[HISS] interstitial H near the interface of SiO2 on Si0.5Ge0.5(001) strained to Si, 1.8 Å into the amorphous SiO2 from interface 1, bonded to 1 Si at charge +1, bonded to 1 Si at charge -1, Fermi level at the VBM of Si0.5Ge0.5, against H2 molecules (remark: one site in one model; not checked against measurements): E_f (q = +1) = 0.50 eV, E_f (q = 0) = 0.33 eV, E_f (q = -1) = 0.96 eV